MS-B86bl gives the Y5InSe4(100) surface (space group I4/m) (film thickness 9.2 Å) (remark: doubtful: it includes the strain energy of another functional's geometry) a surface energy per unit area of 0.72 J/m2.

r2SCAN+SOC predicts that delta-Pd2Al3 (space group P-3m1) has a N(E) within ~0.4 eV of E_F of 0.221 states/eV per atom.